Computed values

H-modified W(110) (7.1 H nm⁻² added to the bare surface), recoil ejection of WH from the surface, outward-normal kick to the whole WH group incl. shared ligands, 10 W-W, 2 W-H and 2 H-W bonds to the surface, W 1.07 Å below the highest atom, 0.85 nm² cell, 0 K / r2SCAN meta-GGA / ⟨d(W-W)⟩ to the surface before the kick: 2.91 Å / ⟨d(W-H)⟩ to the surface before the kick: 2.01 Å / ⟨d(H-W)⟩ to the surface before the kick: 2.05 Å / r(W–H) within the group, before the kick: 1.89 Å / net Bader charge on the group before the kick: -0.08 e / net Bader charge of the kicked tungsten atom prior to recoil: 0.35 e